Simulation summary

We ran DFT-r2SCAN on interstitial N at the metastable form of the coincidence interface of NiAl(110) with N-terminated wurtzite AlN(000-1) (most stable site, one solute atom per 0.93 nm², matched at 8:11 surface cells, rotated by 12.4°, AlN strained by 3.7% and -2.7%) (remark: an idealized interface, with no sites tried inside the AlN; the clean interface may be only metastable) and found that its Voronoi volume of the N solute is 9.9 Å³.